Within optB88-vdW//r2SCAN+rVV10, Si(NCO)4 adsorbed on a full inhibitor layer of butanethiol (bound by BuSH → C4H9S* + ½ H2; 5.9 per nm²) on bare Mo(110) slab (lateral cell area: 1.54 nm²) (remark: not checked against measurements; its electronic state is in doubt) is found to have an E<sub>ads</sub> of the molecule (negative = bound) of -0.61 eV.
Tris(acetylacetonato)iridium adsorbed on a full inhibitor layer of (dimethylamino)trimethylsilane (bound by SiMe3(NMe2) → SiC5H14N* + ½ H2; 1.9 per nm²), less one molecule per cell, on bare Ru(0001) slab (lateral cell area: 1.57 nm²) was studied in rev-vdW-DF2//r2SCAN+rVV10 (remark: not checked against measurements), where its E<sub>ads</sub> of the molecule (negative = bound) equals -0.81 eV.
(1,3-cyclohexadiene)(methylcyclopentadienyl)iridium adsorbed on a full inhibitor layer of (dimethylamino)trimethylsilane (bound by SiMe3(NMe2) + H* → SiC3H9* + C2H7N; 0.7 per nm²) on methylated amorphous SiO<sub>2</sub> as a model for SiOCH, with 2.8 Si–CH<sub>3</sub> nm⁻² and 1.4 OH nm⁻² (lateral cell area: 1.45 nm²) was studied in optB88-vdW//r2SCAN+rVV10 (remark: not checked against measurements; one patch of a glass that a learned potential made; the slab may have a lower form), where its E<sub>ads</sub> of the molecule (negative = bound) equals -0.89 eV.
Within rev-vdW-DF2//r2SCAN+rVV10, bis(diethylamino)silane adsorbed on a full inhibitor layer of aniline (bound by aniline → C6H6N* + ½ H2; 2.7 per nm²), less one molecule per cell, on bare W(110) slab (lateral cell area: 1.48 nm²) (remark: not checked against measurements) is found to have an E<sub>ads</sub> of the molecule (negative = bound) of -2.07 eV.
Within RPBE//r2SCAN+rVV10, tris(tert-butoxy)(hydroxy)silane adsorbed on bare Cu(111) (1.48 nm² cell) (remark: not checked against measurements) is found to have an E<sub>ads</sub> of the molecule (negative = bound) of 0.79 eV.
Within ωB97M-V//r2SCAN+rVV10, Ge2H6 adsorbed on a-HfO<sub>2</sub> slab with 6.7 surface OH per nm² (lateral cell area: 1.19 nm²) (remark: not checked against measurements; one patch of a glass that a learned potential made) is found to have an E<sub>ads</sub> of the molecule (negative = bound) of -0.68 eV.
Within RPBE//r2SCAN+rVV10, H2 adsorbed on TiN(111), with a full layer of O in the places of the next N, and H on one O in three, carrying the product of O-H* + Ru(EtCp)(NC4H4) → O-Ru(EtCp)* + pyrrole (lateral cell area: 0.93 nm²) (remark: not checked against measurements; the precursor's own reaction is doubtful) is found to have an E<sub>ads</sub> of the molecule (negative = bound) of 0.02 eV.
Within ωB97M-V//r2SCAN+rVV10, bis(acetylacetonato)dioxomolybdenum adsorbed on a full inhibitor layer of acetic acid (bound by AcOH + OH* → C2H3O2* + H2O; 5.4 per nm²), less one molecule per cell, on a-Al<sub>2</sub>O<sub>3</sub> slab with 7.2 surface OH per nm² (lateral cell area: 1.11 nm²) (remark: not checked against measurements; one patch of a glass that a learned potential made; the reference layer relaxed to a lower form; the slab has a lower form) is found to have an E<sub>ads</sub> of the molecule (negative = bound) of -1.36 eV.
Within rev-vdW-DF2//r2SCAN+rVV10, H2 adsorbed on Si(100)-(2×1), with one H on each dimer atom, carrying the product of Si-H* + MoO2Cl2 → Si-MoO2Cl* + HCl (with one of its O inserted into a bond of the surface) (lateral cell area: 1.18 nm²) (remark: not checked against measurements; a structure isn't fully relaxed; the precursor's own reaction is doubtful) is found to have an E<sub>ads</sub> of the molecule (negative = bound) of -0.17 eV.
Within HSE06-D3(BJ)//r2SCAN+rVV10, RuO4 adsorbed on amorphous InGaZnO4 with 6.9 OH per nm² (1.16 nm² cell) (remark: not checked against measurements; one patch of a glass that a learned potential made; the slab has a lower form) is found to have an E<sub>ads</sub> of the molecule (negative = bound) of -0.83 eV.
Within rev-vdW-DF2//r2SCAN+rVV10, tricarbonyl(cycloheptatriene)molybdenum adsorbed on OH-terminated wz-CoO(0001), 5.7 bridge-bonded OH per nm², a model for cobalt's native oxide (lateral cell area: 1.40 nm²) (remark: not checked against measurements; includes a rearrangement of the surface; the adsorbed molecule has a nearly broken bond; this method nearly closes the oxide's gap) is found to have an E<sub>ads</sub> of the molecule (negative = bound) of -1.07 eV.
Bis(ethylcyclopentadienyl)ruthenium adsorbed on a full inhibitor layer of (dimethylamino)trimethylsilane (bound by SiMe3(NMe2) + H* → SiC3H9* + C2H7N; 2.5 per nm²), less one molecule per cell, on a-Si<sub>2</sub>N<sub>2</sub>O (NH<sub>2</sub>: 1.7 nm⁻², OH: 3.4 nm⁻², NH: 3.4 nm⁻²) (lateral cell area: 1.18 nm²) was studied in ωB97M-V//r2SCAN+rVV10 (remark: not checked against measurements; one patch of a glass that a learned potential made; the slab has a lower form), where its E<sub>ads</sub> of the molecule (negative = bound) equals -0.91 eV.
Within r2SCAN+rVV10, tricarbonyl(trimethylenemethane)ruthenium adsorbed on a full inhibitor layer of pivalic acid (bound by tBuCOOH + NH2* → C5H9O2* + NH3; 3.4 per nm²) on amorphous Si3N4 with 4.3 NH2 and 4.3 NH per nm² (1.16 nm² cell) (remark: not checked against measurements; one patch of a glass that a learned potential made; the slab has a lower form) is found to have an E<sub>ads</sub> of the molecule (negative = bound) of -0.43 eV.